Calculated properties

Ho₅Rh₃ (space group P6₃/mcm, hexagonal) was studied in r2SCAN, where its wavelength (dip in reflectance) equals 460 nm and its reflectance (dip in reflectance) equals 50 %.
ScTaFeRu (space group F-43m, cubic) was studied in r2SCAN, where its wavelength (dip in reflectance) equals 710 nm and its reflectance (dip in reflectance) equals 50 %.
ZrMnSn (space group P6₃/mmc, hexagonal) was studied in r2SCAN, where its wavelength (dip in reflectance) equals 400 nm and its reflectance (dip in reflectance) equals 43 %.
CuGaAl (space group P4₂/mmc, tetragonal) was studied in r2SCAN, where its wavelength (dip in reflectance) equals 650 nm and its reflectance (dip in reflectance) equals 45 %.
TeSeF (space group P-1, triclinic) was studied in r²SCAN+rVV10, where its wavelength (dip in reflectance) equals 460 nm and its reflectance (dip in reflectance) equals 39 %.
Mg₂Pd₄InSb (space group R-3m, rhombohedral) was studied in r2SCAN, where its wavelength (dip in reflectance) equals 520 nm and its reflectance (dip in reflectance) equals 29 %.
Ba2AgAu3Bi4 (space group P-4m2) was studied in r²SCAN+rVV10, where its wavelength (dip in reflectance) equals 470 nm and its reflectance (dip in reflectance) equals 46 %.
Within r2SCAN, Ti₄CuGaC₂ (space group P-6m2, hexagonal) is found to have a wavelength (dip in reflectance) of 630 nm and a reflectance (dip in reflectance) of 43 %.
PdGe₂Te₄ (space group R-3m, rhombohedral) was studied in r²SCAN+rVV10, where its wavelength (dip in reflectance) equals 520 nm and its reflectance (dip in reflectance) equals 50 %.
Y₂ZrRh₃ (space group P-3m1, trigonal) was studied in r2SCAN, where its wavelength (dip in reflectance) equals 450 nm and its reflectance (dip in reflectance) equals 36 %.
MgNbPd₄ (space group C2/m, monoclinic) was studied in r2SCAN, where its wavelength (dip in reflectance) equals 720 nm and its reflectance (dip in reflectance) equals 55 %.
Zr2OsSi2 (space group P4/mbm) was studied in r2SCAN, where its wavelength (dip in reflectance) equals 490 nm and its reflectance (dip in reflectance) equals 44 %.